Computed values

r2SCAN+rVV10 run on C₄H₁₂ClP [P6₃mc, #186] finished: theoretical minimum direct band gap = 5.36 eV
r²SCAN run on Ca₂Pt₂Sn [Immm, #71] finished: density of electronic states at εF = 0.47 per eV per atom
r2SCAN shifted to the HSE06 gap run on Rb2BrF7 [C2/c] finished: direct optical absorption onset E_onset at 1 μm⁻¹ = 5.07 eV, theoretical energy difference ΔE (absorption onset minus band gap) = 0.01 eV, direct optical absorption onset E_onset at 10 μm⁻¹ = 5.19 eV, optical absorption coefficient for vertical transitions at a wavelength of 589 nm = 0.00 per μm, ideal PCE at 0.5 μm absorber thickness (direct transitions only) = 0.0 %
r2SCAN+rVV10 run on CsLaTeCl₂ [Cmcm, #63] finished: electron effective mass along a = 0.29 mₑ, electron mass parallel to the c-axis = 0.30 mₑ
r2SCAN+rVV10 run on Na₂AgSb [Cmcm, #63] finished: bulk modulus K = 28 GPa
r²SCAN run on Ca₆IrAu [P-31c, #163] finished: Im ε_inter at ħω = 3 eV = 3.9, Im ε_inter at ħω = 5 eV = 2.9
r²SCAN run on ScHfZn4 [Pmmm] finished: average atomic basin volume of scandium from Bader analysis = 11.8 Å3, average atomic basin volume of hafnium from Bader analysis = 15.9 Å3, average atomic basin volume of zinc from Bader analysis = 18.2 Å3
HSE run on CsMnInCl₄ [P2₁/m, #11] finished: theoretical minimum direct band gap = 3.60 eV